Formula, Symmetry, Case, Theory, Remark, Result
Cu4 Mn1 Te4 (0001), P-3m1, slab: large, DFT-r2SCAN, -, ΔE_OH* (r2SCAN) 1.00 eV; ΔE_OOH* (r2SCAN) 4.45 eV; ΔEad(OH) − ΔEad(OOH) from DFT with r²SCAN -3.454 eV
Ag3 In1 Y4, R-3m, -, DFT-r2SCAN, -, ΔE_OH* (r2SCAN) -2.70 eV
Ag3 Pd2 Sr1 (11-21), P6/mmm, -, DFT-r2SCAN, -, ΔE_OH* (r2SCAN) -0.82 eV; ΔE_OOH* (r2SCAN) 2.53 eV; ΔEad(OH) − ΔEad(OOH) from DFT with r²SCAN -3.354 eV
Fe1 Ni4 Zn3 (001), P4/mmm, -, DFT-r2SCAN, -, ΔE_OH* (r2SCAN) -0.57 eV; ΔE_OOH* (r2SCAN) 2.85 eV; ΔEad(OH) − ΔEad(OOH) from DFT with r²SCAN -3.423 eV
Co4 Cu1 Ti3 (11-20), R-3m, -, DFT-r2SCAN, -, ΔE_OH* (r2SCAN) -1.97 eV; ΔE_Cl* (r2SCAN) -2.35 eV; atomic chlorine adsorption energy minus OH adsorption energy from the r²SCAN meta-GGA -0.377 eV
Ba1 Cu4 O4 (100), P4/nbm, -, DFT-r2SCAN, -, ΔE_OH* (r2SCAN) 0.39 eV; ΔE_OOH* (r2SCAN) 3.56 eV; ΔEad(OH) − ΔEad(OOH) from DFT with r²SCAN -3.168 eV
orthorhombic gadolinium nickelate (121), -, -, DFT-r2SCAN, -, ΔE_OH* (r2SCAN) -0.79 eV; ΔE_OOH* (r2SCAN) 2.52 eV; ΔEad(OH) − ΔEad(OOH) from DFT with r²SCAN -3.312 eV
Ni1 Tb1 Zn1 (11-21), P-62m, slab: large, DFT-r2SCAN, -, ΔE_OH* (r2SCAN) -2.13 eV; ΔE_OOH* (r2SCAN) 1.86 eV; ΔEad(OH) − ΔEad(OOH) from DFT with r²SCAN -3.988 eV
N1 Ti3 (11-23), R-3c, -, DFT-r2SCAN, -, ΔE_OH* (r2SCAN) -3.34 eV; ΔE_Cl* (r2SCAN) -3.43 eV; atomic chlorine adsorption energy minus OH adsorption energy from the r²SCAN meta-GGA -0.09 eV
NiPd2Te2, Ibam, (010) surface, DFT-r2SCAN, -, ΔE_OH* (r2SCAN) 1.28 eV; ΔE_OOH* (r2SCAN) 4.56 eV; ΔEad(OH) − ΔEad(OOH) from DFT with r²SCAN -3.281 eV
CeScO3, Pnma, (100) surface, DFT-r2SCAN, -, ΔE_OH* (r2SCAN) -2.18 eV; ΔE_OOH* (r2SCAN) 1.00 eV; ΔEad(OH) − ΔEad(OOH) from DFT with r²SCAN -3.186 eV
Co2TaTe2, Pnma, (100) surface, DFT-r2SCAN, -, ΔE_OH* (r2SCAN) 1.66 eV; ΔE_OOH* (r2SCAN) 4.97 eV; ΔEad(OH) − ΔEad(OOH) from DFT with r²SCAN -3.306 eV
stannite-type copper cadmium tin selenide (001), -, slab: large, DFT-r2SCAN, -, ΔE_OH* (r2SCAN) 1.22 eV; ΔE_OOH* (r2SCAN) 4.66 eV; ΔEad(OH) − ΔEad(OOH) from DFT with r²SCAN -3.441 eV
dititanium nitride (100), Fd-3m, -, DFT-r2SCAN, -, ΔE_OH* (r2SCAN) -2.02 eV; ΔE_Cl* (r2SCAN) -2.70 eV; atomic chlorine adsorption energy minus OH adsorption energy from the r²SCAN meta-GGA -0.681 eV
Y2Pd5Au5, C2/m, -, DFT-r2SCAN, -, ΔE_OH* (r2SCAN) -0.96 eV; ΔE_OOH* (r2SCAN) 2.31 eV; ΔEad(OH) − ΔEad(OOH) from DFT with r²SCAN -3.27 eV
CaRuO3, Pnma, "(121) surface, slab: large", DFT-r2SCAN, -, ΔE_OH* (r2SCAN) -1.15 eV; ΔE_OOH* (r2SCAN) 2.31 eV; ΔEad(OH) − ΔEad(OOH) from DFT with r²SCAN -3.465 eV
YMgHg2, Fm-3m, (110) surface, DFT-r2SCAN, -, ΔE_OH* (r2SCAN) -1.84 eV; ΔE_Cl* (r2SCAN) -2.33 eV; atomic chlorine adsorption energy minus OH adsorption energy from the r²SCAN meta-GGA -0.486 eV
platinum monoboride (0001), R-3m, slab: large, DFT-r2SCAN, -, ΔE_OH* (r2SCAN) -0.49 eV
Ca1 Pd2 Si2 (103), I4/mmm, slab: large, DFT-r2SCAN, -, ΔE_OH* (r2SCAN) -1.58 eV
perovskite CaRhO3, Pnma, (010) surface, DFT-r2SCAN, -, ΔE_OH* (r2SCAN) 0.59 eV; ΔE_OOH* (r2SCAN) 3.41 eV; ΔEad(OH) − ΔEad(OOH) from DFT with r²SCAN -2.819 eV
MgRuB, Fddd, -, DFT-r2SCAN, −2.51 eV on another face, ΔE_OH* (r2SCAN) -1.82 eV
N1 Ti6 (2-1-11), P-31m, -, DFT-r2SCAN, -, ΔE_OH* (r2SCAN) -3.06 eV; ΔE_Cl* (r2SCAN) -3.17 eV; atomic chlorine adsorption energy minus OH adsorption energy from the r²SCAN meta-GGA -0.106 eV
SmNiO3, Pnma, (121) surface, DFT-r2SCAN, -, ΔE_OH* (r2SCAN) -0.85 eV; ΔE_OOH* (r2SCAN) 2.44 eV; ΔEad(OH) − ΔEad(OOH) from DFT with r²SCAN -3.29 eV
Zr5Co2, C2/c, (100) surface, DFT-r2SCAN, -, ΔE_OH* (r2SCAN) -2.60 eV
Co4Ga3Sn, R-3m, (11-20) surface, DFT-r2SCAN, -, ΔE_OH* (r2SCAN) -0.50 eV; ΔE_Cl* (r2SCAN) -1.12 eV; atomic chlorine adsorption energy minus OH adsorption energy from the r²SCAN meta-GGA -0.617 eV
N1 Ti4 Zr1 (20-1), C2/c, slab: large, DFT-r2SCAN, -, ΔE_OH* (r2SCAN) -2.848 eV
Ag3 Cd1 In1 (10-3), P21/m, -, DFT-r2SCAN, -, ΔE_OH* (r2SCAN) 0.16 eV; ΔE_OOH* (r2SCAN) 3.65 eV; ΔEad(OH) − ΔEad(OOH) from DFT with r²SCAN -3.49 eV
Al2 C1 Ta3 (110), P4132, -, DFT-r2SCAN, -, ΔE_OH* (r2SCAN) -2.35 eV; ΔE_Cl* (r2SCAN) -2.87 eV; atomic chlorine adsorption energy minus OH adsorption energy from the r²SCAN meta-GGA -0.513 eV
Ba4 Nb14 O23, Cmmm, -, DFT-r2SCAN, −2.43 eV on another face, ΔE_OH* (r2SCAN) -1.324 eV
Co4 Ga1 Ge1 Mn2 (11-20), R-3m, -, DFT-r2SCAN, -, ΔE_OH* (r2SCAN) -1.04 eV; ΔE_Cl* (r2SCAN) -1.99 eV; atomic chlorine adsorption energy minus OH adsorption energy from the r²SCAN meta-GGA -0.944 eV
Li1 Mo1 N2 (0001), R3m, slab: large, DFT-r2SCAN, -, ΔE_OH* (r2SCAN) -0.61 eV
Al4 Ge2 Lu2 Ru1 (001), I4/mmm, -, DFT-r2SCAN, -, ΔE_OH* (r2SCAN) -1.49 eV; ΔE_Cl* (r2SCAN) -2.18 eV; atomic chlorine adsorption energy minus OH adsorption energy from the r²SCAN meta-GGA -0.691 eV